Computed values

Task: estimate the r2SCAN+rVV10 result for the reaction Se-Se + HCl → Se-Cl + H-Se of one molecule with one Se-Se bond in a-As2Se3 (at one 2.35 Å bond picked as typical, with the attacked Se bonded to 1 Se and 1 As, and the leaving Se to 1 Se and 1 As at an angle of 103° to the bond, at the transition state) (remark: a learned potential made the glass; other bonds change too).
Answer: Bader charge on Se at the site of attack -0.12 e, net Bader charge on the departing Se -0.10 e, Bader charge of the molecule-derived Cl -0.55 e and Bader charge of the transferred hydrogen -0.02 e